Task: estimate the PBEsol result for monoclinic YVOSe₂ [C2/m, No. 12] (under 5 GPa).
Answer: density of states within about 0.2 eV of the Fermi energy 0.703 states/eV per atom, degree of spin polarisation around EF 93.37 % and largest atomic spin magnetic moment 1.678 Bohr magnetons

Task: estimate the rev-vdW-DF2 result for ZrTe [P-6m2].
Answer: density of states within about 0.2 eV of the Fermi energy 0.154 states/eV per atom and average band velocity magnitude at EF 2.668 10⁵ m/s

Task: estimate the WC result for trigonal BaMgPd₂Zn₂ [P-3m1, No. 164] (+0.5% isotropic strain within the (11-20) plane).
Answer: density of states within about 0.2 eV of the Fermi energy 0.408 states/eV per atom, E(ε) − E(0) 0.315 meV per atom and average of the two in-plane principal stresses (tension taken as positive) 0.393 GPa

Q: What does r2SCAN give for NbMo [Cmmm]?
A: The density of states within about 0.2 eV of the Fermi energy is 0.609 states/eV per atom, the average band velocity magnitude at EF is 7.690 10⁵ m/s, the intraband plasma frequency ωp (isotropic average) is 8.180 eV and the directionally averaged resistivity–mean free path product is 6.536 10⁻¹⁶ Ω m².

Q: What does WC give for cubic MnPd₃ [Pm-3m, No. 221] (lattice parameters set to MnNi₃ values)?
A: The density of states within about 0.2 eV of the Fermi energy is 1.002 states/eV per atom, the average band velocity magnitude at EF is 3.276 10⁵ m/s, the degree of spin polarisation around EF is 46.18 % and the largest atomic spin magnetic moment is 3.154 Bohr magnetons.
Measurements on unstrained MnPd3 (tetragonal, I4/mmm) find an ordered moment of 4.1 μB (for Mn, 77 K).

Task: estimate the PBEsol result for rhombohedral BaSrPtSi [R3m, No. 160].
Answer: density of states within about 0.2 eV of the Fermi energy 0.771 states/eV per atom, average band velocity magnitude at EF 2.955 10⁵ m/s, G_Hill 8.49 GPa, polycrystalline Young's modulus (Hill) 22.54 GPa, elastic tensor component C11 59.70 GPa and elastic tensor component C12 22.32 GPa

Task: estimate the SOGGA result for rhombohedral Mo₂Si₃C₅ [R3m, No. 160] (+1% isotropic strain within the (0001) plane).
Answer: density of states within about 0.2 eV of the Fermi energy 0.351 states/eV per atom, E(ε) − E(0) 3.059 meV per atom and average of the two in-plane principal stresses (tension taken as positive) 4.307 GPa

Q: What does r2SCAN give for hexagonal MoCu₂ [P6/mmm, No. 191]?
A: The density of states within about 0.2 eV of the Fermi energy is 0.871 states/eV per atom, the average band velocity magnitude at EF is 3.001 10⁵ m/s, the intraband plasma frequency ωp (isotropic average) is 5.503 eV, the intraband plasma energy for polarisation parallel to the basal plane is 4.456 eV, the directionally averaged resistivity–mean free path product is 7.849 10⁻¹⁶ Ω m² and the basal-plane resistivity scaling figure of merit (ρ0λ) is 9.635 10⁻¹⁶ Ω m².

Task: estimate the LAK result for trigonal CoNi₃Mn₂ [P3m1, No. 156].
Answer: density of states within about 0.2 eV of the Fermi energy 1.020 states/eV per atom, degree of spin polarisation around EF -63.80 % and largest atomic spin magnetic moment 3.397 Bohr magnetons

Task: estimate the PBEsol result for In2Ga2N3Sb [R3m].
Answer: density of states within about 0.2 eV of the Fermi energy 0.198 states/eV per atom, G_Hill 27.68 GPa, polycrystalline Young's modulus (Hill) 75.69 GPa, elastic tensor component C11 133.3 GPa, elastic tensor component C12 65.18 GPa and elastic tensor component C13 75.59 GPa

Task: estimate the HSE06 result for cubic CoNi₇ [Fm-3m, No. 225] (remark: doubtful).
Answer: density of states within about 0.2 eV of the Fermi energy 0.491 states/eV per atom

Q: What does BLYP give for B19 TiPt (+4.5% uniaxial deformation along [001])?
A: The density of states within about 0.2 eV of the Fermi energy is 1.058 states/eV per atom, the average band velocity magnitude at EF is 3.192 10⁵ m/s, the E(ε) − E(0) is 16.70 meV per atom and the σ (uniaxial, tension positive) is 7.162 GPa.

Q: What does N12 give for CoSnSi [F-43m]?
A: The density of states within about 0.2 eV of the Fermi energy is 0.469 states/eV per atom, the average band velocity magnitude at EF is 6.301 10⁵ m/s, the G_Hill is 42.54 GPa, the polycrystalline Young's modulus (Hill) is 116.1 GPa, the elastic tensor component C11 is 214.7 GPa and the elastic tensor component C12 is 107.8 GPa.

Q: What does optB86b-vdW give for orthorhombic PtSi [Pnma, No. 62] (+1.5% isotropic strain within the (100) plane)?
A: The density of states within about 0.2 eV of the Fermi energy is 0.243 states/eV per atom.

Task: estimate the BEEF-vdW result for tetragonal LiGaTe₂ [I4/mcm, No. 140].
Answer: density of states within about 0.2 eV of the Fermi energy 0.071 states/eV per atom

Q: What does PBEsol give for orthorhombic IrNi [Pmmn, No. 59] (lattice parameters set to IrRh values)?
A: The density of states within about 0.2 eV of the Fermi energy is 1.512 states/eV per atom, the average band velocity magnitude at EF is 2.426 10⁵ m/s, the intraband plasma frequency ωp (isotropic average) is 4.961 eV and the directionally averaged resistivity–mean free path product is 6.517 10⁻¹⁶ Ω m².